formula & symmetry & method & remark & result \\
\hline
BaPdSi & #198 & r2SCAN & - & Ba 5p orbital occupancy per atom 6.0; mean energy of the filled barium 5p states measured from the Fermi level -13.62 eV; Pd 4d orbital occupancy per atom 9.4; mean energy of the filled palladium 4d states measured from the Fermi level -3.50 eV; Si 3p orbital occupancy per atom 3.3; mean energy of the filled silicon 3p states measured from the Fermi level -2.24 eV \\
Zn$_2$(BO$_3$)(OH) & #4 & r2SCAN shifted to the HSE06 gap & - & long-wavelength refractive index 1.61; ion-clamped dielectric constant 2.59; RI at 589 nm 1.62; birefringence in the long-wavelength limit 0.079; optical birefringence at 589 nm 0.082; Abbe number V$_d$ 56 \\
YMgSi & #189 & r2SCAN & - & ω$_p$ 1.92 eV; square root of the mean-square Fermi velocity 2.84 ×10⁵ m/s; product of resistivity and mean free path 42.7 ×10⁻¹⁶ Ω m²; ω$_p$,min 1.55 eV; highest plasma frequency ω$_p$ in any direction 2.49 eV; ρ × λ (best axis) 28.9 ×10⁻¹⁶ Ω m² \\
LiPrSn & P63mc & r2SCAN & - & colour parameter L* 73; CIE 1976 a* coordinate 3; CIE b* 8; C*$_{ab}$ 8 \\
Sn$_4$SbAsTe$_2$ & #10 & r2SCAN+rVV10 & - & minimum Sn–As interatomic distance 2.92 angstrom; minimum Sn–Sb interatomic distance 3.00 angstrom; minimum Sn–Te interatomic distance 3.10 angstrom \\
akdalaite (Al$_5$O$_7$(OH)) & - & r2SCAN & - & effective mass of electrons in the (001) plane 0.40 mₑ; electron effective mass m$_e$* along the c direction 0.42 mₑ \\
KSO3Cl & P-3m1 & r2SCAN & - & volume 20.2 Å³ per atom \\
Sr$_4$InSi & #15 & r2SCAN & - & volume 38.3 Å³ per atom \\
Pb$_3$O$_2$I$_2$ & #62 & HSE06 & - & calculated E$_g$ 2.90 eV \\
Ag$_2$CuSn & #123 & r2SCAN & metallic, and in good metals electrons carry most of the heat & ratio of bulk to shear moduli (K/G) 3.72; longitudinal sound velocity v$_L$ 3.73 km/s; transverse speed of sound 1.66 km/s; v$_m$ 1.87 km/s; Debye characteristic temperature 216 K; minimal lattice thermal conductivity (k$_{min}$) 0.59 W/(m·K) \\
LaIr$_2$Ga$_3$ & #63 & r2SCAN & - & Bader volume averaged over La sites 22.1 Å^3; Bader volume averaged over Ir sites 21.9 Å^3; Bader volume averaged over Ga sites 14.6 Å^3 \\
Cu2In2O5 & P2/c & r2SCAN & - & minimum Cu–O interatomic distance 1.92 angstrom; minimum In–O interatomic distance 2.13 angstrom \\